DFT (r2SCAN) predicts that Ra9Sn4O17 in I-4 has a volumetric mass density of 8.62 g/cc, an E_compound − E_competing phases of 18 meV atom⁻¹ and a cohesive energy Ec of 4.96 eV/atom.
RPBE gives the (101) surface plane of MgAu14Ga intermetallic in P4/mmm an adsorption energy of atomic oxygen at the GGA-RPBE level of 1.33 eV.
DFT (r2SCAN) gives Bi2 C3 Hf2 Hg1 Zr2 in P-3m1 a net magnetization of 0.0 Bohr magnetons per atom.
the study of doping limits (r2SCAN+rVV10, against HSE06's band edges) predicts that Ge1 Si2 in Pbam has a p-type Fermi level limit above Ev of -0.81 eV and an n-type dopability limit below the conduction-band minimum (CBM) of -0.55 eV.
DFT (r2SCAN) gives the (21-30) surface plane of Re3Ir4 intermetallic in P6_3/m a specific surface energy of 3.3 J m⁻².
HSE06, on the structure from r2SCAN+U gives Ba1 Ni4 O16 Sr1 V4 in I-4c2 an electronic contribution to the relative permittivity at the HSE06 level of 4.22.
DFT (PBEsol) gives As2 Ga3 In1 O14 Sr3 in P321 a shear modulus of 23 GPa and a modulus of elasticity of 62 GPa.
DFT (r2SCAN) predicts that Pr2HfS5 in Pnma (remark: 4f moments left out) has a net magnetization of 0.0 Bohr magnetons per atom.
DFT (r2SCAN) predicts that Lu3MgCo7Ga intermetallic in R3m has a computed energy gap of 0.0 eV.
DFT (r2SCAN) gives Hf5Ti2N8 in Cmmm a formation energy of -1.9 eV/atom.
hybrid DFT (HSE06) predicts that SrAcAlTiO6 in P4/nmm has a net magnetization of 0.0 Bohr magnetons per atom.
DFT (r2SCAN) predicts that BeAl2Si2O8 in I41/acd has a volumetric mass density of 3.64 g/cc, an E_compound − E_competing phases of 40 meV atom⁻¹ and a cohesive energy Ec of 6.41 eV/atom.
r2SCAN+rVV10 predicts that Hg3ZnF4 (mercury zinc fluoride) in P2_1/c has a shear modulus of 18 GPa and a modulus of elasticity of 49 GPa.
DFT (r2SCAN) gives Hf9Ti11Si12 in P-62m a bulk modulus of 148 GPa.
RPBE gives the (0001) In2 N3 S6 Zr6 surface in R-3 (slab: large) an adsorption energy of atomic hydrogen at the GGA-RPBE level of 0.98 eV.
DFT (r2SCAN) gives the (11-2) surface plane of NiScO3 (nickel scandium oxide) in P2_1/c a specific surface energy of 1.4 J m⁻².